{"compound": "RbAgB2F8", "space_group": "Amm2", "method": "DFT-r2SCAN", "highest Gamma-point phonon wavenumber of the calculated cell [cm⁻¹]": 1079}
{"compound": "TiNbMo2", "space_group": "Imm2", "system": "(010) face, film 8.8 angstroms in thickness", "method": "r²SCAN+rVV10", "vacuum work function [eV]": 4.59}
{"compound": "carbon (C)", "space_group": "Fd-3m", "system": "(111) face, H-terminated 6.2 Å slab", "method": "DFT-r2SCAN", "E_vac − E_VBM [eV]": 3.89}
{"compound": "BaZnAsF", "space_group": "P4/nmm", "system": "(100) face, film 4.2 angstroms in thickness", "method": "DFT-PBEsol", "mean nearest-neighbour distance [Å]": 2.484, "film thickness t from the outermost nuclear positions [Å]": 2.702, "shortest interatomic contact [Å]": 2.463}